First-principles data

Crystal & Symmetry & Theory & Remark & Energy relative to the composition-weighted average of BN and BP in their P63/mmc forms [meV per atom] \\
\hline
B3PN2 & Cmcm, orthorhombic & r2SCANh & doubtful: it includes the strain energy of another functional's geometry & 289.1 \\